Computed values

We ran DFT-r2SCAN on CuHfPtSc [F-43m] and found that its absorption cross section per particle volume (C_abs/V) for a small sphere immersed in water, 400 to 700 nm is 25 μm²/μm³ and its absorption cross section per particle volume (C_abs/V) for a small sphere immersed in water, 700 to 1350 nm is 6.9 μm²/μm³.
We ran DFT-r2SCAN on rubidium aluminum tungstate (RbAlW2O8) [P-3m1] and found that its conduction-band effective mass is 5.70 m₀.
When AlMg2Pd5 [Pbam] is calculated with DFT-r2SCAN, the mean imaginary part of the interband dielectric function from 800 to 2500 nm is 39.
We ran r2SCAN+rVV10 on Cs2SeSn2Te2 [C2/m] and found that its density of states effective mass for electrons is 2.9 m₀, its electron effective density of states (Nc) at room temperature is 1.2e+20 cm^-3, its energy difference between the first and second conduction bands is 1.15 eV, its m_h* is 0.40 m₀, its hole density-of-states effective mass is 0.74 m₀ and its N_v at room temperature is 1.6e+19 cm^-3.
When AgCsO2 [Cmcm] is calculated with DFT-r2SCAN, the ΔE(VB1–VB2) is 0.00 eV.
When Ta6Zn7 [R-3m] is calculated with DFT-r2SCAN, the G is 112 GPa, the tensile modulus is 278 GPa, the Poisson ratio is 0.24, the calculated density is 12.9 g/cm^3, the bulk modulus of elasticity is 180 GPa and the universal elastic anisotropy (A_U) is 0.05.
We ran DFT-HSE06 on BH3Se [Pmc21] and found that its theoretical direct band gap is 5.51 eV and its bandgap calculated with spin–orbit coupling (SOC) is 5.47 eV.
We ran DFT-r2SCAN on CuLaMgSe3 [P21/m] and found that its slope of E_g versus pressure is -12.2 meV/GPa, its theoretical bandgap volume deformation potential α_V is 0.69 eV, its theoretical volume deformation potential of the minimum direct band gap is 0.35 eV and its bulk modulus of elasticity is 56.4 GPa.
We ran DFT-HSE06 on CuCrW2O8 [C2/c] and found that its maximum magnitude of the atomic-sphere moment μ(Cr) is 2.44 μB.
We ran DFT-r2SCAN on CoFeHf6 [Amm2] and found that its C11 is 177 GPa, its C12 is 89.7 GPa, its C13 is 101 GPa, its C22 is 187 GPa, its C23 is 63.1 GPa and its C33 is 182 GPa.
When RbHoSiSe4 [P21/m] is calculated with r2SCAN+rVV10, the density of states effective mass for electrons is 1.6 m₀, the electron effective density of states (Nc) at room temperature is 5.2e+19 cm^-3, the energy difference between the first and second conduction bands is 0.35 eV, the m_h* is 0.89 m₀, the hole density-of-states effective mass is 1.8 m₀ and the N_v at room temperature is 6e+19 cm^-3.
We ran DFT-r2SCAN on Mg2ZnWN4 [I-42m] and found that its cohesive energy including spin-orbit coupling is 4.77 eV/atom.